Computed values

monoclinic O2Zr (P2_1/c), Cl–vacancy defect pair (Cl_O–V_O), charge -2, spin 1/2, on the O site with 4 Zr at a mean 2.21 Å and the O site with 3 Zr at a mean 2.09 Å, about C1 symmetry, nucleus: Zr with 5 O at 2.13 to 2.45 Å and 1 Cl at 2.41 Å, 3.19 Å from the atom with the most spin
functional: DD-PBE0 on HSE06 geometries
remark: hardly checked against measurements for such a metal; the orbital term is left out, and may be large; the isotropic part lacks core polarization
b(⁹¹Zr) (axial hf coupling, A∥ = a + 2b): 5.80 MHz

alpha-Al2O3, substitutional Ge on the Al site (Ge_Al)
functional: r²SCAN with HSE06 band edges
remark: a charge may not be stable; the host's gap may be too narrow; this method missed its lab check
(-1/-2) thermodynamic transition level above the valence band edge: 7.92 eV
(-1/-2) thermodynamic transition level below the conduction band edge: 0.18 eV

reaction IrCl(CO)3(g) + SiH3CH3(g) → IrSi(s) + 3 CO(g) + H2(g) + CH3(g) + HCl(g)
functional: CCSD(T) with measured sublimation enthalpies and rev-vdW-DF2's formation energy of the solid
change in enthalpy on reaction, ΔH, at 298 K: 1.76 eV

wurtzite Al0.75Sc0.25N with Ca on 8.33% of the cation sites and Ti on 8.33% of the cation sites, stress-free, one quasi-random Al28Sc12Ti4Ca4N48 cell, single domain
functional: DFT (PBEsol)
remark: the same calculation in r2SCAN+rVV10 missed its lab check
d33: 29.8 pm/V
d31: -10.8 pm/V
d15: -2.9 pm/V
effective thin-film piezoelectric constant d33,f, clamped in plane, along c: 14.45 pm/V

Zn-doped Ir(100) (one substitutional dopant, site 3.8 Å below the surface)
functional: RPBE on rescaled rev-vdW-DF2 geometries
remark: the same calculation in rev-vdW-DF2 missed its lab check on pure metals; the real surface reconstructs, unlike this one
formation energy of substitutional Zn on the Ir site (referenced to the elemental solids): 0.02 eV

gaseous MoF4Cl2, name: dichlorotetrafluoromolybdenum
functional: ωB97X-D3(BJ)
center-to-ligand Mo-F separation: 1.823 Å
center-to-ligand Mo-Cl separation: 2.253 Å
θ(Cl–Mo–Cl): 180 degrees
angle subtended at Mo by Cl and F: 90 degrees
F-Mo-F bond angle (min.): 90 degrees
largest F–Mo–F bond angle: 180 degrees

ZnSe (F-43m), coherent twin boundary on (111), a rotation twin, under 2% compressive biaxial strain in the plane, repeated every 36 Å
functional: HSE06 on r²SCAN geometries
remark: not checked against measurements
computed band gap of the perfect crystal: 2.447 eV

amorphous InGaZnO4, O atom (bonded to 1 In, 1 Ga and 2 Zn; 2.90 Å from the defect) at an O vacancy holding one H (charge +1; as H on metal; the missing O was bonded to 3 In and 1 Zn; nearest metals In at 2.1 Å, In at 2.3 Å, In at 2.4 Å, Zn at 2.4 Å and Zn at 3.0 Å)
functional: LAK on r²SCAN geometries
remark: such values missed their lab check; a learned potential made the glass
¹⁷O quadrupolar coupling constant C_Q: 3.70 MHz

α-cristobalite SiO2(101) with 4.9 single silanols per nm², C atom (in C5H5Mg; bonded to H, 2 C and Mg; one of 5 alike) of the adsorbed product of the step O-H* + MgCp2 → O-Mg(C5H5)* + CpH, coverage 0.61 per nm²
functional: r²SCAN ΔSCF on r²SCAN+rVV10 geometries
remark: its lab check passed, but had no case like this; the product may have lower forms
C 1s BE (vs. E_vac of the adsorbate-free surface, one-point calibration to experiment): 289.58 eV

bare W(110), reaction BuCHCH2 → C6H11* + H* (by C-H scission; BuCHCH2 = 1-hexene), 1.13 nm² cell, gas at 10 Pa
functional: transition-state theory on r²SCAN+rVV10
remark: this method missed its lab check on sticking probabilities
Arrhenius activation energy for reaction from the adsorbed state (250 °C): 0.18 eV
log10 of the frequency factor for reaction of the adsorbed molecule in s⁻¹ at 250 °C: 13.1
log10 k_fwd (k_fwd in s⁻¹, adsorbed reactant) at 250 °C: 11.4
log10 of the reverse rate constant in s⁻¹ at 250 °C: 6.9
log10 of the reaction probability at 250 °C: 0.0

dangling bond on an N atom bonded to two Si, near the Si3N4–Si(001) interface, 1.6 Å into the amorphous Si3N4 from interface 2, total charge +1, reaction: N-H → bare N + H in a nearby bond
functional: HISS + transition-state theory with a kT/h prefactor
remark: one path at one site in one model; a carrier stays in the bands, so the reacting atoms have another charge; not checked against measurements
log₁₀ of the forward reaction rate (s⁻¹) including zero-point energy at 125 °C: -30.3
log₁₀ of the forward reaction rate (s⁻¹) including zero-point energy at 400 °C: -12.4

elementary step Ti(C2H5)F3* + * → TiF3* + C2H5* on Al-terminated Al3Ti(110)
functional: rev-vdW-DF2
length of the breaking Ti-C bond in the transition state: 3.76 Å
imaginary frequency of the transition state (magnitude, rigid slab): 133 cm⁻¹
total net Bader charge of the adsorbed species in the TS geometry: -2.21 e
ZPE(TS) − ZPE(reactant state): -0.06 eV